{"formula": "F6IrLiRb", "sg": "P312, trigonal", "xc": "SevenNet-0 (machine-learned potential)", "remark": "without LO-TO splitting", "highest optical phonon frequency at Γ [cm^-1]": 554}
{"formula": "AgCu2", "sg": "Cmcm", "xc": "GGA-PBEsol", "remark": "without LO-TO splitting", "highest optical phonon frequency at Γ [cm^-1]": 225}